{"compound": "Na2YbCdSb2", "space_group": "Pmc21", "method": "HSE06", "theoretical band gap [eV]": 0.82}
{"compound": "Sc3YS4", "space_group": "Cmmm", "method": "r2SCAN", "absorption of a small sphere in water (400 to 700 nm) [μm²/μm³]": 59, "absorption of a small sphere in water (700 to 1350 nm) [μm²/μm³]": 3.1}
{"compound": "SrMnGaP", "space_group": "P4/nmm", "method": "r2SCAN+rVV10", "shear modulus [GPa]": 19.1, "Young's modulus [GPa]": 50.9, "Poisson ratio": 0.33, "density [g/cm³]": 4.58, "hydrostatic bulk modulus [GPa]": 50.8, "universal anisotropy index": 2.3}
{"compound": "Sc2ZrIr3", "space_group": "P4/mmm", "method": "r2SCAN", "remark": "metallic, and in good metals electrons carry most of the heat", "bulk over shear modulus": 2.35, "longitudinal sound speed [km/s]": 4.76, "transverse sound speed [km/s]": 2.48, "mean sound speed [km/s]": 2.78, "Debye temperature [K]": 322, "minimum lattice thermal conductivity [W/(m K)]": 0.82}
{"compound": "Ga7Cu5Mg", "space_group": "Imm2", "method": "r2SCAN", "resistivity times mean free path along worst axis [×10⁻¹⁶ Ω m²]": 19.0}
{"compound": "GaPdCaGe2", "space_group": "I-4m2", "method": "r2SCAN", "quadrupole coupling size (Pd) [MHz]": 52.7, "highest NQR line (Pd) [MHz]": 15.8, "field gradient Vzz (Ga) [×10²¹ V/m²]": -3.77, "field gradient's asymmetry (Ga)": 0.00, "quadrupole coupling size (Ga) [MHz]": 15.6, "highest NQR line (Ga) [MHz]": 7.79}
{"compound": "SnULiS4", "space_group": "Imma", "method": "HSE06", "theoretical band gap [eV]": 0.00}
{"compound": "Nb2Cs3Cl9", "space_group": "P6_3/mmc", "method": "r2SCAN+rVV10", "bulk modulus [GPa]": 17}